Calculated properties

α-quartz SiO2 in P3221, Si vacancy / r²SCAN (remark: the host may rearrange around v_Si(-2)) / (2-/0) charge transition level above the VBM: 3.32 eV
rocksalt magnesia in #225, diffusion of interstitial C, charge state 0, unpaired electrons: 2 / HSE / migration barrier for 3D percolation: 3.12 eV
CaRh2Ge2(001) slab in #139, Ca-terminated, with Ge beneath / r²SCAN / work function φ: 2.38 eV
Ba4Rh3NbO12 in R-3m, dilute Co solute / r²SCAN (remark: it replaces Rh) / dissolution enthalpy under solute-saturated conditions: -0.21 eV / volume change: -2.3 Å³ per solute atom / impurity moment μ_imp: 0.8 μB
Y4Hf3O12(01-1) slab in #2, terminated by 2 O, with O beneath, from the bulk band edges / HSE / VBM depth below vacuum: 7.53 eV
HfB12 (hafnium dodecaboride) in #225, V_{B}⁰ center, B-rich / r²SCAN / energy of formation with atoms fixed at their unrelaxed positions: 3.58 eV
Nd2BC in #12, V_{C}⁰ center, C-rich / r2SCAN+rVV10 / energy of formation: 1.59 eV
AuTeBr in #14 / r2SCAN+rVV10 / exfoliation energy: 18.9 meV Å⁻² / layer exfoliation energy (ΔE_exf): 86 meV/atom / ionization potential of the 2D sheet: 6.47 eV